| formula | space group | theory | remark | result |
|---|---|---|---|---|
| Fe2Ga2Se5 (iron gallium selenide) | #164 | r2SCAN+rVV10 | not the ground state; doubtful | DOS within ~0.2 eV of E_F 0.612 states/eV per atom |
| intermetallic Co3NiAl4 | #229 | MS-B86bl | - | DOS within ~0.2 eV of E_F 0.372 states/eV per atom; spin polarization ratio near the Fermi energy 51.48 %; highest spin magnetic moment among all atomic sites 0.580 μB |